First-principles data

* pristine copper (110) substrate, surface Cu atom (bonded to 7 Cu, and to N of the adsorbate; 0.1 Å above the adsorbate-free surface's top heavy atom; one of 4 alike) beside the adsorbed product of the step N2H4 → NH2* + NH2* (N2H4 dissociates at its N-N bond), coverage 0.93 per nm²: r2SCAN on r2SCAN+rVV10 geometries (remark: the product may have lower forms) Bader charge on Cu in the ground state 0.23 e, Q_Bader of Cu (final state, incl. core-hole charge) 0.71 e